At the r²SCAN level, Nb11Al4 (10-1) (space group P2/m, No. 10) shows an adsorption energy of whole H2 in r2SCAN of -0.50 eV. According to r²SCAN, the (001) surface of tetragonal CaTiO3 (space group I4/mcm) has an adsorption energy of whole H2 in r2SCAN of -0.20 eV. According to r²SCAN, BaMg2Bi2 (10-11) (space group P-3m1, No. 164) has an adsorption energy of whole H2 in r2SCAN of -0.06 eV. At the r²SCAN level, FeB-type LaSi (210) shows an adsorption energy of whole H2 in r2SCAN of -0.16 eV. At the r²SCAN level, Cu3Ir4O12 (310) (space group Im-3, No. 204) shows an adsorption energy of whole H2 in r2SCAN of -0.47 eV. According to r²SCAN, In5P3Te3 (010) (space group Pc, No. 7) has an adsorption energy of whole H2 in r2SCAN of -0.07 eV. At the r²SCAN level, the (10-10) surface of wurtzite ZnO (space group P63mc) shows an adsorption energy of whole H2 in r2SCAN of -0.14 eV. According to r²SCAN, ScTa2C3 (103) (space group Immm, No. 71) has an adsorption energy of whole H2 in r2SCAN of -0.13 eV. At the r²SCAN level, Y3Cu2Al7 (02-21) (space group R-3m, No. 166) shows an adsorption energy of whole H2 in r2SCAN of -0.20 eV. At the r²SCAN level, the (10-10) surface of Lu3Tl (space group P63/mmc) shows an adsorption energy of whole H2 in r2SCAN of -0.16 eV. At the r²SCAN level, the (010) surface of wolframite-type ScTaO4 (space group P2/c) shows an adsorption energy of whole H2 in r2SCAN of -0.14 eV. According to r²SCAN, ordered ErTe0.5S0.5 (01-12) (space group R3m, No. 160) has an adsorption energy of whole H2 in r2SCAN of -0.30 eV. According to r²SCAN, Zr3ZnN (130) (space group Cmcm, No. 63) has an adsorption energy of whole H2 in r2SCAN of -0.33 eV. According to r²SCAN, the (001) surface of BaCu3O4 (space group Cmmm) has an adsorption energy of whole H2 in r2SCAN of -0.08 eV. At the r²SCAN level, PbLa3I3 (100) (space group I4132, No. 214) shows an adsorption energy of whole H2 in r2SCAN of -0.22 eV. According to r²SCAN, Hf2Zn (001) (space group I4/mmm, No. 139) has an adsorption energy of whole H2 in r2SCAN of -0.43 eV.